{"compound": "ThPd2Si2", "space_group": "I4/mmm", "system": "+0.8% biaxial strain in the (001) plane", "method": "AM05", "atomic volume [Å³/atom]": 17.5}
{"compound": "Al4Bi2AsSb", "space_group": "P-42m", "method": "rSCAN", "conduction-band effective mass [m₀]": 0.05}
{"compound": "Cr3NaN", "space_group": "P-4m2", "method": "DFT-PBE", "enthalpy of formation [eV/atom]": 0.33}
{"compound": "trigonal Ga₅AlAs₆", "space_group": "P3m1", "system": "-2.4% biaxial strain in the (0001) plane", "method": "GFN1-xTB (tight binding)", "atomic volume [Å³/atom]": 22.9}
{"compound": "monoclinic Co₂CdZnO₄", "space_group": "Cm", "method": "PET-OMat-S (machine-learned potential)", "remark": "not the ground state; without LO-TO splitting", "highest phonon wavenumber at q = 0 (without LO–TO splitting) [1/cm]": 510}
{"compound": "tetragonal InGa₂ScN₄", "space_group": "P4̄2m", "method": "SevenNet-0 (machine-learned potential)", "bulk elastic modulus [GPa]": 145}
{"compound": "TlGaSeTe", "space_group": "Fmmm", "method": "DFT-PBE", "theoretical minimum direct band gap [eV]": 0.439}
{"compound": "trigonal Hf₂Nb", "space_group": "P3̄m1", "system": "at 4 GPa", "method": "DFT-PBE", "atomic volume [Å³/atom]": 20.6}
{"compound": "tetragonal MnFeNi₆", "space_group": "P4/mmm", "system": "+1.6% biaxial strain in the (001) plane, other dimensions held", "method": "DFT-PBE", "average nearest-neighbor distance [Å]": 2.528, "shortest bond length from Fe to its first coordination sphere [Å]": 2.520, "maximum distance from Fe to its first-shell neighbors [Å]": 2.554}
{"compound": "orthorhombic SnHfN₂", "space_group": "Ima2", "method": "HSE06@PBE", "theoretical minimum direct band gap [eV]": 2.285}
{"compound": "tetragonal Cs₂ZrBrI₅", "space_group": "I4mm", "method": "PET-OMAD-S (machine-learned potential)", "atomic volume [Å³/atom]": 41.4}
{"compound": "VSe₂", "system": "sheet, -1% uniaxial strain along a shortest lattice vector", "method": "DFT-PBE", "remark": "not the ground state", "theoretical VBM–CBM gap [eV]": 0.00}
{"compound": "NiOCl", "system": "sheet", "method": "DFT-PBEsol", "enthalpy of formation [eV/atom]": -0.71}
{"compound": "rhombohedral In₄Al₃P₃As₄", "space_group": "R3m", "method": "DFT (r2SCAN)", "theoretical VBM–CBM gap [eV]": 0.98}
{"compound": "monoclinic GeSi₃O₈", "space_group": "C2", "method": "hybrid DFT (HSE06)", "theoretical minimum direct band gap [eV]": 6.551}
{"compound": "PbZnTe2", "space_group": "P3m1", "method": "DFT (LDA)", "remark": "without LO-TO splitting", "highest phonon wavenumber at q = 0 (without LO–TO splitting) [1/cm]": 197}